Within r²SCAN, cubic Ir (space group Fm-3m, cubic) (stretched along [111] with all other stress components relaxed to a constant 8 GPa hydrostatic pressure, stress and strain in excess of their hydrostatic values) is found to have a transverse strain (along [1-10], at 1% tensile strain) of -0.2 %, a transverse strain (along [1-10], at 2.5% tensile strain) of -0.5 %, a transverse strain (along [1-10], at 5% tensile strain) of -0.9 % and a transverse strain (along [1-10], at 7.5% tensile strain) of -1.2 %.
Within r²SCAN, cubic InP (space group F-43m, cubic) (stretched along [100] with all other stress components relaxed to a constant 8 GPa hydrostatic pressure, stress and strain in excess of their hydrostatic values) (remark: past the first instability in r2SCAN) is found to have a transverse strain (perpendicular to the load and to [010], at 33.8% tensile strain) of -10.6 % and a transverse strain (perpendicular to the load and to [010], at 35% tensile strain) of -11.3 %.
An ordered alloy with Fe on 1 of 8 Ga sites in GaN (space group P63mc) (wurtzite structure, neutral Ga7FeN8 cell of symmetry P3m1, in tension along [0001], other stresses relaxed) was studied in r²SCAN, where its transverse strain (along [2-1-10], at 13.9% tensile strain) equals -1.6 %, its transverse strain (along [2-1-10], at 15% tensile strain) equals -1.5 %, its transverse strain (along [2-1-10], at 15.6% tensile strain) equals -1.5 %, its transverse strain (along [2-1-10], at 16.2% tensile strain) equals -1.4 % and its transverse strain (along [2-1-10], at 17.5% tensile strain) equals -1.2 %.
cubic C (space group Fd-3m, cubic) ([221] tensile deformation with full transverse and shear relaxation) was studied in r²SCAN, where its transverse strain (along [1-10], at 13.8% tensile strain) equals -0.4 %, its transverse strain (along [1-10], at 14.4% tensile strain) equals -0.4 % and its transverse strain (along [1-10], at 15% tensile strain) equals -0.5 %.
Within r²SCAN, cubic NiAl (space group Pm-3m, cubic) (stretched along [100] with all other stress components relaxed to a constant 4 GPa hydrostatic pressure, stress and strain in excess of their hydrostatic values) is found to have a transverse strain (perpendicular to the load and to [010], at 1% tensile strain) of -0.4 %, a transverse strain (perpendicular to the load and to [010], at 2.5% tensile strain) of -1.0 %, a transverse strain (perpendicular to the load and to [010], at 5% tensile strain) of -1.9 %, a transverse strain (perpendicular to the load and to [010], at 7.5% tensile strain) of -2.9 %, a transverse strain (perpendicular to the load and to [010], at 10% tensile strain) of -3.8 % and a transverse strain (perpendicular to the load and to [010], at 12.5% tensile strain) of -4.7 %.
cubic RuAl (space group Pm-3m, cubic) ([211] tensile deformation with full transverse and shear relaxation) was studied in r²SCAN (remark: run without spin, though a magnetic state lies lower at the highest stress; past the first instability in r2SCAN), where its transverse strain (along [01-1], at 15% tensile strain) equals -4.8 %, its transverse strain (along [01-1], at 17.5% tensile strain) equals -5.8 %, its transverse strain (along [01-1], at 20% tensile strain) equals -6.7 %, its transverse strain (along [01-1], at 22.5% tensile strain) equals -7.7 %, its transverse strain (along [01-1], at 25% tensile strain) equals -8.8 % and its transverse strain (along [01-1], at 27.5% tensile strain) equals -10.1 %.
hexagonal TaN (space group P-6m2, hexagonal) (isostructural with WC, tensile axis [0001], superposed isotropic pressure held at 4 GPa, remaining stresses relaxed, stress and strain with respect to the hydrostatically compressed crystal) was studied in r²SCAN, where its transverse strain (along [2-1-10], at 15% tensile strain) equals -1.7 %.
Within r²SCAN, cubic MgO (space group Fm-3m, cubic) ([110] tensile deformation with full transverse and shear relaxation) (remark: past the first instability in r2SCAN) is found to have a transverse strain (perpendicular to the load and to [001], at 17.5% tensile strain) of 1.1 %, a transverse strain (perpendicular to the load and to [001], at 20% tensile strain) of 1.5 %, a transverse strain (perpendicular to the load and to [001], at 22.5% tensile strain) of 1.9 %, a transverse strain (perpendicular to the load and to [001], at 25% tensile strain) of 2.4 %, a transverse strain (perpendicular to the load and to [001], at 27.5% tensile strain) of 2.9 % and a transverse strain (perpendicular to the load and to [001], at 30% tensile strain) of 3.5 %.
Within r²SCAN, cubic GaAs (space group F-43m, cubic) (stretched along [100] with all other stress components relaxed to a constant 4 GPa hydrostatic pressure, stress and strain in excess of their hydrostatic values) is found to have a transverse strain (along [010], at 30% tensile strain) of -6.6 % and a transverse strain (along [010], at 32.5% tensile strain) of -7.4 %.
Within r²SCAN, Ru (space group P63/mmc) (in compression along [2-1-10], other stresses relaxed) (remark: past the first instability in r2SCAN) is found to have a transverse strain (along [0001], at 18% compressive strain) of 8.0 %.
Within r²SCAN, Ta (space group Im-3m) (under a constant hydrostatic pressure of 4 GPa, in tension along [100], other stresses relaxed, stress and strain counted from the hydrostatic state) is found to have a transverse strain (along [010], at 15% tensile strain) of -5.0 %, a transverse strain (along [010], at 16.5% tensile strain) of -5.4 %, a transverse strain (along [010], at 17.5% tensile strain) of -5.8 %, a transverse strain (along [010], at 18.1% tensile strain) of -6.0 %, a transverse strain (along [010], at 18.8% tensile strain) of -6.2 % and a transverse strain (along [010], at 20% tensile strain) of -6.7 %.
cubic Mo (space group Im-3m, cubic) ([221] tensile deformation with full transverse and shear relaxation) was studied in r²SCAN, where its transverse strain (perpendicular to the load and to [1-10], at 1% tensile strain) equals -0.2 %, its transverse strain (perpendicular to the load and to [1-10], at 2.5% tensile strain) equals -0.6 %, its transverse strain (perpendicular to the load and to [1-10], at 5% tensile strain) equals -1.2 %, its transverse strain (perpendicular to the load and to [1-10], at 7.5% tensile strain) equals -1.9 %, its transverse strain (perpendicular to the load and to [1-10], at 10% tensile strain) equals -2.6 % and its transverse strain (perpendicular to the load and to [1-10], at 12.5% tensile strain) equals -3.4 %.
Within r²SCAN, Si3N4 (space group P63/m) (β-Si3N4-type structure, in tension along [2-1-10], other stresses relaxed) is found to have a transverse strain (along [0001], at 23.8% tensile strain) of -0.6 % and a transverse strain (along [0001], at 25% tensile strain) of -0.6 %.
Within r²SCAN, tetragonal MoSi₂ (space group I4/mmm, tetragonal) (C11b-type, [001] compression, transverse and shear stresses relaxed) (remark: past the first instability in r2SCAN) is found to have a transverse strain (perpendicular to the load and to [100], at 18% compressive strain) of 5.9 %, a transverse strain (perpendicular to the load and to [100], at 20% compressive strain) of 6.9 %, a transverse strain (perpendicular to the load and to [100], at 22% compressive strain) of 7.7 %, a transverse strain (perpendicular to the load and to [100], at 24% compressive strain) of 8.5 %, a transverse strain (perpendicular to the load and to [100], at 26% compressive strain) of 9.3 % and a transverse strain (perpendicular to the load and to [100], at 28% compressive strain) of 10.2 %.
Within r²SCAN, hexagonal AlN (space group P6₃mc, hexagonal) (B4 phase, fixed isotropic pressure 4 GPa, tensile axis [0001], all other stresses relaxed, hydrostatic state as the reference for stress and strain) is found to have a transverse strain (perpendicular to the load and to [2-1-10], at 1% tensile strain) of -0.2 %, a transverse strain (perpendicular to the load and to [2-1-10], at 2.5% tensile strain) of -0.5 %, a transverse strain (perpendicular to the load and to [2-1-10], at 5% tensile strain) of -0.8 %, a transverse strain (perpendicular to the load and to [2-1-10], at 7.5% tensile strain) of -1.1 %, a transverse strain (perpendicular to the load and to [2-1-10], at 10% tensile strain) of -1.3 % and a transverse strain (perpendicular to the load and to [2-1-10], at 12.5% tensile strain) of -1.5 %.
A periodically ordered alloy containing 1 B_Si per 8 Si lattice sites in Si (space group Fd-3m, cubic) (Si₇B (P-43m), uncharged cell, stretched in the [111] direction with all other strains free to relax) was studied in r²SCAN, where its transverse strain (perpendicular to the load and to [1-10], at 1% tensile strain) equals -0.3 %, its transverse strain (perpendicular to the load and to [1-10], at 2.5% tensile strain) equals -0.6 %, its transverse strain (perpendicular to the load and to [1-10], at 5% tensile strain) equals -1.3 %, its transverse strain (perpendicular to the load and to [1-10], at 7.5% tensile strain) equals -1.8 %, its transverse strain (perpendicular to the load and to [1-10], at 10% tensile strain) equals -2.1 % and its transverse strain (perpendicular to the load and to [1-10], at 12.5% tensile strain) equals -2.4 %.